formula & space group & method & Fermi level at 700 K, above the valence-band top [eV] & log10 of the free holes per cm³ at 700 K \\
\hline
CaWO4 & I4_1/a & py-sc-fermi, on r2SCAN's energies with HSE06's band edges & 1.50 & 10.4 \\